DFT results

[r²SCAN] monoclinic MgAg4Ga3 (space group No. 12): formation energy per atom = -0.01 eV atom⁻¹
[r²SCAN] tetragonal Sc2Ir5InSi2 (space group No. 127): unscreened Drude plasma frequency ħω_p = 4.08 eV, lowest bare plasma energy over all polarisations = 1.71 eV, energy of the lowest plasmon mode = 19.46 eV, solar absorptance at zero transmittance = 44 %, VLT (10 nm film) = 28 %, hyperbolic bandwidth = 0.00 eV
[r2SCAN+rVV10] monoclinic TlGeCl2F (space group No. 11): me* = 0.66 m0
[r2SCAN+rVV10] monoclinic SnC2O4 (space group No. 15): DOS effective mass md* of the conduction band = 8.0 m0, NC (300 K) = 5.7e+20 cm⁻³, E_CB2 − E_CB1 = 0.02 eV, effective mass of a hole (m*h) = 1.9 m0, mdh* = 8.1 m0, Nv at 300 K = 5.8e+20 cm⁻³
[r2SCAN+rVV10] triclinic CsVS3 (space group No. 2): magnitude of CQ(V) = 5.88 MHz, highest zero-field quadrupole resonance frequency of the V nuclei = 1.22 MHz
[r²SCAN] tetragonal Mg2Au6Zn (space group No. 136): gold 5d density of states at the Fermi energy per eV per gold atom = 0.053, zinc 3d density of states at the Fermi energy per eV per zinc atom = 0.005
[r²SCAN] zinc blende GaN: average Bader volume per Ga atom = 9.3 Å^3, average Bader volume per N atom = 13.5 Å^3
[r²SCAN] monoclinic Ta4NbV (space group No. 12): Drude plasma frequency = 3.70 eV, root-mean-square Fermi velocity = 2.88 ×10⁵ m/s, λ × ρ0 = 11.5 ×10⁻¹⁶ Ω m², lowest free-carrier plasma energy = 3.60 eV, ωp,max = 3.77 eV, product of resistivity and electron mean free path along the most favourable axis = 10.9 ×10⁻¹⁶ Ω m²
[r2SCAN+rVV10] monoclinic C4H4ILiO5 (space group No. 14): effective mass mn* for electrons 12° away from the c axis = 2.1 m0, me* at 12° from the (100) plane normal = 4.9 m0, b-axis electron effective mass = 8.0 m0
[r²SCAN] HfTiRh2 (space group Cmcm): DOS at EF with SOC = 0.75 per eV per atom, cohesion energy calculated with SO coupling = 6.12 eV atom⁻¹
[HSE] trigonal NaMgNiAtO6 (space group No. 149): theoretical bandgap = 2.26 eV
[r²SCAN] monoclinic Ag3Sn4 (space group No. 12): electronic density of states at the Fermi level N(EF) = 0.41 per eV per atom
[r²SCAN] NbRh4Pt4 (space group I4/mmm): average QTAIM charge of Nb = 1.65 e, average QTAIM charge of Rh = -0.05 e, average QTAIM charge of Pt = -0.36 e
[r2SCAN+U] tetragonal AlRhNpO6 (space group No. 102): formation energy per atom = -2.48 eV atom⁻¹
[r²SCAN] CaTi4(AsO4)6 (space group R-3): number of 3d electrons per titanium atom in filled states = 1.9, titanium 3d band centre (filled states only, valence band top at zero) = -3.20 eV, number of 4s electrons per arsenic atom in filled states = 0.5, arsenic 4s band centre (filled states only, valence band top at zero) = -8.26 eV, number of 4p electrons per arsenic atom in filled states = 1.1, arsenic 4p band centre (filled states only, valence band top at zero) = -4.55 eV
[HSE] tetragonal CaLa2ThN4 (space group No. 139): theoretical bandgap = 1.12 eV